Calculations on the (110) surface of NaFeGe2O6 [C2/c] (13.1 Å film) with DFT (r2SCAN) (remark: not the ground state) yield a total magnetic moment per atom of 0.5 μB per atom.
With r2SCAN+rVV10, we obtain for ScMnPt2 [No. 139] a total magnetic moment per atom of 1.1 μB per atom.
With hybrid DFT (HSE06), we obtain for CoAgAl2 [P-3m1] a total magnetic moment per atom of 0.3 μB per atom.
Calculations on W2FeB2 [No. 127] with DFT (LDA) yield a total magnetic moment per atom of 0.3 μB per atom.